Calculated properties

## beta-Si₃N₄ (0001) (clean surface), N atom (bonded to C and W, and to Si of the surface) of intact adsorbed W(NtBu)2(NMe2)2, adsorption density 0.67 nm⁻²
r²SCAN ΔSCF on r²SCAN+rVV10 geometries results
remark: not checked against measurements; the surface is metastable, as it has a lower form; partly dissociated, with a bond stretched by over 18%
initial-state part of the N 1s shift (relative to N bonded to C and W in gaseous W(NtBu)2(NMe2)2): 1.74 eV

## diamond cubic silicon (Fd3̄m), substitutional Sn neighboring interstitial Ni, net spin moment: 1 μB for charge +1, 0 μB for charge 0
r²SCAN results
remark: the pair isn't bound at some charges; one charge would lose its carrier to a band; depends on the cell's size; such values missed their lab check
lattice relaxation energy in charge state +1, starting from the relaxed structure of charge state 0: 0.04 eV
Huang–Rhys factor in charge state +1, starting from the geometry of charge state 0: 3.1
effective vibrational energy ħΩ of the charge +1 state along the +1/0 configuration coordinate: 12 meV
lattice relaxation energy in charge state 0, starting from the relaxed structure of charge state +1: 0.05 eV
Huang–Rhys factor in charge state 0, starting from the geometry of charge state +1: 3.7
effective vibrational energy ħΩ of the charge 0 state along the +1/0 configuration coordinate: 13 meV

## SiO₂/Al₀.₂₅Ga₀.₇₅N stack with interfaces on the polar Al₀.₂₅Ga₀.₇₅N faces, Ga atom (bonded to 1 O at 1.90 Å and 3 N at 1.91 to 1.94 Å; bonded to the added O; 1.4 Å into the Al0.25Ga0.75N from the interface at the N face (000-1) of Al0.25Ga0.75N) at an N dangling bond (backed by two Ga and one Al) with O in place of the N (charge 0; 1.1 Å into the Al0.25Ga0.75N from the interface at the N face (000-1) of Al0.25Ga0.75N) in a stack
r²SCAN ΔSCF on HSE06 geometries results
remark: atoms' shifts narrowly missed their lab check; one small model of the interface
Ga 2p BE shift vs. the same atom without the defect: 0.27 eV

## SiO₂ on biaxially strained Si₀.₇₅Ge₀.₂₅(110) (in-plane lattice constant of Si), Si dangling bond (backed by three Si, a centre of the Pb family) near the interface, 0.7 Å into the Si0.75Ge0.25 from interface 2, total charge 0, reaction: Si-H + H2O → Si-OH + H2
RPBE + transition-state theory with a kT/h prefactor results
remark: one path at one site in one model; the bonds that change differ from those named; the reactants have a lower arrangement; not checked against measurements
log10(kf/s⁻¹) with zero-point energy correction at 125 °C: 1.1
log10(kf/s⁻¹) with zero-point energy correction at 400 °C: 6.2